Computed values

Q: What does r2SCAN and r2SCAN+rVV10 give for RbCdBr3 (Pnma, no. 62)?
A: The electronic contribution to the dielectric constant is 3.41, the ε_ion is 3.90, the real part of the refractive index is 1.85, the birefringence δ is 0.051, the below-gap reflectance is 0.089 and the electronic polarizability α_e is 16.4 Å³ per formula unit.